First-principles data

DFT (r2SCAN) run on monoclinic GaPtV [P2_1/m, #11] finished: EFG Vzz (Pt) = -21.5 ×10²¹ V/m², EFG asymmetry parameter η at the Pt site = 0.06
DFT (r2SCAN) run on Pb2Ir2O7 [Fd-3m] finished: EFG Vzz (Ir) = -2.47 ×10²¹ V/m², EFG asymmetry parameter η at the Ir site = 0.00, modulus of the iridium nuclear quadrupole coupling e²Qq/h = 48.8 MHz, max. NQR freq. (Ir) = 24.4 MHz
DFT (r2SCAN) run on Pd4PtCu [P2/m] finished: EFG Vzz (Pt) = -3.71 ×10²¹ V/m², EFG asymmetry parameter η at the Pt site = 0.84
DFT (r2SCAN) run on tetragonal AuCu4Pd4 [I4/mmm, #139] finished: EFG Vzz (Au) = -5.15 ×10²¹ V/m², EFG asymmetry parameter η at the Au site = 0.00, modulus of the gold nuclear quadrupole coupling e²Qq/h = 68.1 MHz, max. NQR freq. (Au) = 34.0 MHz
DFT (r2SCAN) run on orthorhombic PtNi3 [Pmmm, #47] finished: EFG Vzz (Pt) = -9.55 ×10²¹ V/m², EFG asymmetry parameter η at the Pt site = 0.86
DFT (r2SCAN) run on orthorhombic IrNi2Mo [Pnma, #62] finished: EFG Vzz (Ir) = -5.41 ×10²¹ V/m², EFG asymmetry parameter η at the Ir site = 0.69
DFT (r2SCAN) run on orthorhombic Au2K3 [Immm, #71] finished: EFG Vzz (Au) = -11.1 ×10²¹ V/m², EFG asymmetry parameter η at the Au site = 0.66, modulus of the gold nuclear quadrupole coupling e²Qq/h = 146 MHz, max. NQR freq. (Au) = 78.3 MHz
r2SCAN+rVV10 run on hexagonal IrCa6Te2 [P-62m, #189] finished: EFG Vzz (Ir) = 18.4 ×10²¹ V/m², EFG asymmetry parameter η at the Ir site = 0.00, modulus of the iridium nuclear quadrupole coupling e²Qq/h = 364 MHz, max. NQR freq. (Ir) = 182 MHz
DFT (r2SCAN) run on tetragonal Ga2PtIrSr [P4/nmm, #129] finished: EFG Vzz (Ir) = -12.9 ×10²¹ V/m², EFG asymmetry parameter η at the Ir site = 0.00
DFT (r2SCAN) run on monoclinic Pt2SrBa2 [C2/m, #12] finished: EFG Vzz (Pt) = -18.5 ×10²¹ V/m², EFG asymmetry parameter η at the Pt site = 0.25
DFT (r2SCAN) run on tetragonal Zn2AuY3 [P4/mmm, #123] finished: EFG Vzz (Au) = -8.74 ×10²¹ V/m², EFG asymmetry parameter η at the Au site = 0.00, modulus of the gold nuclear quadrupole coupling e²Qq/h = 116 MHz, max. NQR freq. (Au) = 57.8 MHz
DFT (r2SCAN) run on tetragonal AuNi3Ca2Ge4 [P-4m2, #115] finished: EFG Vzz (Au) = 4.05 ×10²¹ V/m², EFG asymmetry parameter η at the Au site = 0.00
r2SCAN+rVV10 run on Hg2PdF4 [Immm] finished: EFG Vzz (Hg) = -29.5 ×10²¹ V/m², EFG asymmetry parameter η at the Hg site = 0.10, modulus of the mercury nuclear quadrupole coupling e²Qq/h = 276 MHz, max. NQR freq. (Hg) = 138 MHz
DFT (r2SCAN) run on orthorhombic Al5Au2Sr [Immm, #71] finished: EFG Vzz (Au) = -2.03 ×10²¹ V/m², EFG asymmetry parameter η at the Au site = 0.95
DFT (r2SCAN) run on tetragonal Zn2AuCaSi [I4mm, #107] finished: EFG Vzz (Au) = -20.7 ×10²¹ V/m², EFG asymmetry parameter η at the Au site = 0.00
DFT (r2SCAN) run on orthorhombic Zn4Au2Y [Cmmm, #65] finished: EFG Vzz (Au) = -16.3 ×10²¹ V/m², EFG asymmetry parameter η at the Au site = 0.14, modulus of the gold nuclear quadrupole coupling e²Qq/h = 216 MHz, max. NQR freq. (Au) = 108 MHz
DFT (r2SCAN) run on tetragonal AuTiSc2O [P4/mmm, #123] finished: EFG Vzz (Au) = 6.04 ×10²¹ V/m², EFG asymmetry parameter η at the Au site = 0.00, modulus of the gold nuclear quadrupole coupling e²Qq/h = 79.9 MHz, max. NQR freq. (Au) = 40.0 MHz
DFT (r2SCAN) run on Ba8Pd2Pt [C2/m] finished: EFG Vzz (Pt) = -8.81 ×10²¹ V/m², EFG asymmetry parameter η at the Pt site = 0.35
DFT (r2SCAN) run on trigonal In3Ir2 [P-3m1, #164] finished: EFG Vzz (Ir) = -2.90 ×10²¹ V/m², EFG asymmetry parameter η at the Ir site = 0.00, modulus of the iridium nuclear quadrupole coupling e²Qq/h = 57.3 MHz, max. NQR freq. (Ir) = 28.7 MHz
DFT (r2SCAN) run on tetragonal AgPt2La2 [P4/mbm, #127] finished: EFG Vzz (Pt) = 19.1 ×10²¹ V/m², EFG asymmetry parameter η at the Pt site = 0.55
DFT (r2SCAN) run on orthorhombic Ga2ZnPt2NiZr3 [Amm2, #38] finished: EFG Vzz (Pt) = 39.2 ×10²¹ V/m², EFG asymmetry parameter η at the Pt site = 0.12
DFT (r2SCAN) run on Ca2Au6Ge [P-3m1] finished: EFG Vzz (Au) = -11.0 ×10²¹ V/m², EFG asymmetry parameter η at the Au site = 0.23
DFT (r2SCAN) run on hexagonal GaAuBa [P6_3/mmc, #194] finished: EFG Vzz (Ba) = -10.0 ×10²¹ V/m², EFG asymmetry parameter η at the Ba site = 0.38, modulus of the barium nuclear quadrupole coupling e²Qq/h = 57.3 MHz, max. NQR freq. (Ba) = 29.3 MHz, EFG Vzz (Au) = 32.8 ×10²¹ V/m², EFG asymmetry parameter η at the Au site = 0.06
DFT (r2SCAN) run on orthorhombic AuCuY2 [Amm2, #38] finished: EFG Vzz (Au) = 23.3 ×10²¹ V/m², EFG asymmetry parameter η at the Au site = 0.74
DFT (r2SCAN) run on orthorhombic AuBa4N [Cmcm, #63] finished: EFG Vzz (Au) = 10.1 ×10²¹ V/m², EFG asymmetry parameter η at the Au site = 0.53, modulus of the gold nuclear quadrupole coupling e²Qq/h = 133 MHz, max. NQR freq. (Au) = 69.7 MHz
DFT (r2SCAN) run on orthorhombic Al3IrSr [Imma, #74] finished: EFG Vzz (Ir) = -9.71 ×10²¹ V/m², EFG asymmetry parameter η at the Ir site = 0.58, modulus of the iridium nuclear quadrupole coupling e²Qq/h = 192 MHz, max. NQR freq. (Ir) = 101 MHz
DFT (r2SCAN) run on tetragonal SnZn2Ir4Ge [P4/mmm, #123] finished: EFG Vzz (Ir) = 11.8 ×10²¹ V/m², EFG asymmetry parameter η at the Ir site = 0.32, modulus of the iridium nuclear quadrupole coupling e²Qq/h = 233 MHz, max. NQR freq. (Ir) = 119 MHz
DFT (r2SCAN) run on SrAu4Al2 [I4/mmm] finished: EFG Vzz (Au) = 15.4 ×10²¹ V/m², EFG asymmetry parameter η at the Au site = 0.28
r2SCAN+rVV10 run on monoclinic Bi6IrRh [C2/m, #12] finished: EFG Vzz (Ir) = -0.76 ×10²¹ V/m², EFG asymmetry parameter η at the Ir site = 0.62, modulus of the iridium nuclear quadrupole coupling e²Qq/h = 14.9 MHz, max. NQR freq. (Ir) = 7.94 MHz
DFT (r2SCAN) run on tetragonal Al6AuNiY2 [P4mm, #99] finished: EFG Vzz (Au) = 0.86 ×10²¹ V/m², EFG asymmetry parameter η at the Au site = 0.00
DFT (r2SCAN) run on triclinic Ir2Ni5Mo2 [P-1, #2] finished: EFG Vzz (Ir) = -5.81 ×10²¹ V/m², EFG asymmetry parameter η at the Ir site = 0.73
DFT (r2SCAN) run on Sr2Au2Pb [Cmmm] finished: EFG Vzz (Au) = 30.2 ×10²¹ V/m², EFG asymmetry parameter η at the Au site = 0.22